* Mo adatom at a close-packed step on Mo(110) with Co at alternate step-edge sites: DFT-PBEsol (remark: the same calculation in r2SCAN+rVV10 missed its lab check on barriers; the added element's arrangement is assumed) step-down diffusion barrier via the hopping mechanism, relative to the upper-edge site 0.745 eV, Schwoebel barrier for hopping over the step edge (descent saddle less terrace saddle) 0.450 eV
* single iridium adatom at a close-packed step of V(110): r2SCAN+rVV10 (remark: this method missed its lab check on barriers) step-down diffusion barrier via the hopping mechanism, relative to the upper-edge site 1.971 eV, E_a for step descent by exchange (initial state at the upper step edge) 0.318 eV